DFT results

- RuNi7Ge4 [P-3m1]: optB88-vdW average DOS within approximately ±0.4 eV of the Fermi level 0.578 states/eV per atom
- Pb₂KRbP₂ [P3m1], fixed RbKPb₂As₂ cell: GGA-PBEsol conduction-band effective mass 0.32 m₀
- TaPt₂Te₆ [C2/m]: DFT-LDA average DOS within approximately ±0.2 eV of the Fermi level 0.644 states/eV per atom
- GaIn₂BP₄ [I4̄2m], fixed In₂GaBAs₄ cell: HSE06 hybrid DFT computed electronic band gap 1.04 eV
- Hf₆NO [P3̄]: LAK (remark: doubtful: it includes the strain energy of another functional's geometry) enthalpy of formation -1.23 eV atom⁻¹
- Al₁₀Cu₂Au₃Pt [Amm2]: TM average DOS within approximately ±0.4 eV of the Fermi level 0.317 states/eV per atom
- ZrCs₂ClBr₅ [I4mm]: TPSSh computed minimum direct band gap 3.762 eV
- Pb3Cd2S4Se [R3m]: r2SCAN meta-GGA conduction-band effective mass 0.21 m₀
- SnPd₂ [Cmc2₁]: HSEsol average volume per atom 16.6 A^3/atom
- CaIrO3-type manganese metagermanate: r2SCAN meta-GGA (remark: not the ground state) largest single-site spin moment (m_max) 4.543 μ_B; vs measured: MnGeO3 (orthorhombic, Pbca): ordered moment = 4.37 μB (for Mn, 1.1 K, Mn I site)
- Ni₂PdCoSi₄ [Pm], biaxial ε∥ = -1.5%, (001) plane: r2SCAN meta-GGA average volume per atom 12.3 A^3/atom
- La₂STeH₂ [P3̄m1], ε = +3% along [11̄00], all other strain components zero: HSE06 hybrid DFT mean NN distance 2.652 Å, d_min(S–first shell) 3.031 Å, longest S bond length in the first coordination shell 3.095 Å
- WSb₂ [Pa3̄]: PET-OMAD-S (machine-learned potential) ΔE relative to Pnnm 460.1 meV atom⁻¹
- Ga₄AsTe₃ [Cmmm]: OFR2 average DOS within approximately ±0.2 eV of the Fermi level 0.302 states/eV per atom
- Ag2Mo2O7 [P-1], +2% biaxial strain in the (100) plane: r2SCAN+rVV10 (remark: doubtful) conduction-band effective mass 1.96 m₀
- PtBaGe [P2₁3]: WC (remark: doubtful: it includes the strain energy of another functional's geometry) enthalpy of formation -0.91 eV atom⁻¹